Simulation summary

With HISS+SOC, we obtain for orthorhombic Y2SeO5 in Aem2 a computed smallest direct gap of 5.155 eV.